First-principles data

Q: What does MACE-MPA-0 (machine-learned potential) give for RhPtAl2 in Cmmm?
A: The shear modulus (Hill average) is 44.35 GPa, the Young's modulus (Hill average) is 123.6 GPa, the Poisson's ratio (Hill average) is 0.393, the longitudinal speed of sound in a polycrystal is 4.934 km/s, the transverse speed of sound in a polycrystal is 2.071 km/s and the elastic Debye temperature is 288.4 K.

Q: What does MACE-MPA-0 (machine-learned potential) give for Cu4AlGaS6 in Cm?
A: The shear modulus (Hill average) is 25.73 GPa, the Young's modulus (Hill average) is 69.05 GPa, the highest zone-centre vibration of the computed cell is 402.8 cm⁻¹, the energy of mixing from Cu2AlS3 and Cu2GaS3 in the Imm2 structure is -0.268 meV/atom, the Poisson's ratio (Hill average) is 0.342 and the longitudinal speed of sound in a polycrystal is 5.151 km/s.

Q: What does PET-MAD-S 1.6 (machine-learned potential) give for Be2Zn3S4Se in I-4m2?
A: The shear modulus (Hill average) is 43.81 GPa, the Young's modulus (Hill average) is 111.1 GPa, the elastic constant C11 is 145.8 GPa, the elastic constant C12 is 29.67 GPa, the elastic constant C13 is 61.32 GPa and the elastic constant C33 is 120.4 GPa.

Q: What does MACE-MPA-0 (machine-learned potential) give for MoRu2Ag in P4/mmm?
A: The shear modulus (Hill average) is 60.85 GPa, the Young's modulus (Hill average) is 162.7 GPa, the elastic constant C11 is 250.3 GPa, the elastic constant C12 is 92.69 GPa, the elastic constant C13 is 145.5 GPa and the elastic constant C33 is 235.4 GPa.

Task: estimate the PET-MAD-S 1.6 (machine-learned potential) result for AlB2-type ScZn2.
Answer: shear modulus (Hill average) 46.48 GPa, Young's modulus (Hill average) 115.6 GPa, elastic constant C11 160.0 GPa, elastic constant C12 43.04 GPa, elastic constant C13 43.34 GPa and elastic constant C33 107.1 GPa

Q: What does MACE-MPA-0 (machine-learned potential) give for SnZn4Se5 in I-4?
A: The shear modulus (Hill average) is 7.26 GPa, the Young's modulus (Hill average) is 20.69 GPa, the elastic constant C11 is 53.58 GPa, the elastic constant C12 is 43.75 GPa, the elastic constant C13 is 40.35 GPa and the elastic constant C33 is 61.04 GPa.

Task: estimate the PBEsol result for MgCd2Zn5O8 in P3m1.
Answer: shear modulus (Hill average) 32.57 GPa, Young's modulus (Hill average) 90.00 GPa, elastic constant C11 168.7 GPa, elastic constant C12 102.0 GPa and elastic constant C13 98.69 GPa

Task: estimate the PET-OMAD-S (machine-learned potential) result for CsMgZn3As3 in Pmm2.
Answer: shear modulus (Hill average) 21.43 GPa, Young's modulus (Hill average) 53.79 GPa, Poisson's ratio (Hill average) 0.255, longitudinal speed of sound in a polycrystal 3.554 km/s, transverse speed of sound in a polycrystal 2.038 km/s and elastic Debye temperature 236.1 K

Q: What does PET-OMat-S (machine-learned potential) give for Cs2MoCl4Br2 in I4/mmm?
A: The shear modulus (Hill average) is 4.19 GPa, the Young's modulus (Hill average) is 10.77 GPa, the elastic constant C11 is 16.85 GPa, the elastic constant C12 is 4.26 GPa, the elastic constant C13 is 5.95 GPa and the elastic constant C33 is 10.23 GPa.

Task: estimate the PET-OMAD-S (machine-learned potential) result for Ta3Te in Pm-3n.
Answer: shear modulus (Hill average) 90.36 GPa, Young's modulus (Hill average) 233.2 GPa, elastic constant C11 334.8 GPa, elastic constant C12 110.6 GPa, elastic constant C44 78.22 GPa and Poisson's ratio (Hill average) 0.290

Q: What does MACE-MPA-0 (machine-learned potential) give for Ba6MgZnO8 in R32?
A: The shear modulus (Hill average) is 31.51 GPa, the Young's modulus (Hill average) is 81.76 GPa, the highest zone-centre vibration of the computed cell is 615.4 cm⁻¹, the energy of mixing from Ba3ZnO4 and Ba3MgO4 in the R-3c structure is 0.710 meV/atom, the Poisson's ratio (Hill average) is 0.297 and the longitudinal speed of sound in a polycrystal is 4.444 km/s.

Task: estimate the SevenNet-0 (machine-learned potential) result for Ba2CeRuO6 in Fm-3m.
Answer: shear modulus (Hill average) 49.73 GPa, Young's modulus (Hill average) 131.9 GPa, Poisson's ratio (Hill average) 0.326, longitudinal speed of sound in a polycrystal 5.411 km/s, transverse speed of sound in a polycrystal 2.748 km/s and elastic Debye temperature 368.3 K

Task: estimate the PET-OMAD-S (machine-learned potential) result for CsBC in P-6m2.
Answer: shear modulus (Hill average) 100.4 GPa, Young's modulus (Hill average) 235.8 GPa, elastic constant C11 370.5 GPa, elastic constant C12 106.3 GPa, elastic constant C13 0.84 GPa and elastic constant C33 209.1 GPa

Task: estimate the SevenNet-0 (machine-learned potential) result for ZrTi2TaN4 in P2/m.
Answer: shear modulus (Hill average) 89.27 GPa, Young's modulus (Hill average) 241.5 GPa, Poisson's ratio (Hill average) 0.353, longitudinal speed of sound in a polycrystal 6.865 km/s, transverse speed of sound in a polycrystal 3.276 km/s and elastic Debye temperature 499.7 K

Q: What does SevenNet-l3i5 (machine-learned potential) give for InGaAl4N4P2 in Cm?
A: The shear modulus (Hill average) is 39.16 GPa, the Young's modulus (Hill average) is 103.7 GPa, the highest zone-centre vibration of the computed cell is 585.4 cm⁻¹, the energy of mixing from InAl2N2P and GaAl2N2P in the P3m1 structure is 0.687 meV/atom, the Poisson's ratio (Hill average) is 0.324 and the Vickers hardness (empirical estimate) is 5.913 GPa.

Q: What does MACE-MPA-0 (machine-learned potential) give for InCoCu2Sn8 in I4/mmm?
A: The shear modulus (Hill average) is 8.70 GPa, the Young's modulus (Hill average) is 24.88 GPa, the elastic constant C11 is 81.06 GPa, the elastic constant C12 is 53.04 GPa, the elastic constant C13 is 45.38 GPa and the elastic constant C33 is 85.67 GPa.